First-principles data

When Ni diffusion along the Σ9 (114)[1-10] symmetric tilt grain boundary in bcc W is calculated with PBEsol (remark: the same calculation in r2SCAN missed its lab check), the Q ∥ [11̄0] (incl. any defect formation) is 1.90 eV.